crystal & space group & functional & formation energy [eV/atom] \\
\hline
C3H2O4 & P41212 & r2SCAN+rVV10 & -0.79 \\
B4Mn2Nb & Immm & r2SCAN & -0.60 \\
LiO12P4Sm & C2/c & r2SCAN & -2.67 \\
MnPd12Y3 & P4/mmm & r2SCAN & -0.74 \\
CrSb2Y6 & P-62m & r2SCAN+rVV10 & -0.66 \\
Hf4GeC2As & P-6m2 & r2SCAN & -0.99 \\
Ba4HgIn & P4/mmm & r2SCAN & -0.43 \\
AuCu6Ni & P4/mmm & r2SCAN & -0.01 \\
LiCeCuCl6 & P-1 & r2SCAN & -1.83 \\
Eu2MoO6V & P-1 & r2SCAN+U & -2.84 \\
KClO2 & Cmcm & r2SCAN & -0.77 \\
Li2Ni12P7 & P-6 & r2SCAN & -0.61 \\
BrFRb2 & P4/nmm & r2SCAN+rVV10 & -2.42 \\
Ti2VAu & Ama2 & r2SCAN & -0.33 \\
AuMgO6Pt2 & Cmmm & r2SCAN & -0.95 \\
ZrRuAl2 & P4/mmm & r2SCAN & -0.63 \\